Calculated properties

Calculations on AgAlZr6 (space group P4/mmm, No. 123) with PBEsol yield a density of states within about 0.2 eV of the Fermi level of 0.941 states/eV per atom, a shear modulus (Hill average) of 42.92 GPa, a Young's modulus (Hill average) of 113.5 GPa, an elastic constant C11 of 149.8 GPa, an elastic constant C12 of 83.32 GPa and an elastic constant C13 of 87.14 GPa. Calculations on Al3BaZn (space group I4mm, No. 107) with r2SCAN+SOC yield a density of states within about 0.2 eV of the Fermi level of 0.327 states/eV per atom. With vdW-DF-cx, we obtain for L12 Fe3Ga (space group Pm-3m, No. 221) a density of states within about 0.2 eV of the Fermi level of 0.568 states/eV per atom, a mean Fermi velocity of 2.671 10⁵ m/s, a spin polarisation near the Fermi level of -5.84 % and a largest spin moment on one atom of 2.305 μB. In experiments on Fe3Ga (Fm-3m), the ordered moment is 1.5 μB (for Fe, 298 K, site A). With PBEsol+SOC, we obtain for TiHf4 (space group R-3m) (remark: doubtful) a density of states within about 0.2 eV of the Fermi level of 1.989 states/eV per atom and a largest spin moment on one atom of 0.004 μB.